{"formula": "Ti3VC2P2", "sg": "P3m1", "case": "(11-20) surface, 7.8 Å film", "xc": "GGA-PBEsol", "workfunction [eV]": 4.13}
{"formula": "F6 Mg1 Pd1(10-10) slab", "sg": "R-3", "case": "thickness t = 7.2 Å", "xc": "SG4", "workfunction [eV]": 8.41}
{"formula": "Fe1 Ge1 Ru1 Ti1(110) slab", "sg": "F-43m", "case": "thickness t = 6.2 Å", "xc": "r²SCAN+rVV10", "remark": "doubtful", "workfunction [eV]": 4.55}
{"formula": "Ga3 La1 Ni1(100) slab", "sg": "I-4m2", "case": "thickness t = 6.3 Å", "xc": "HSE", "workfunction [eV]": 3.60}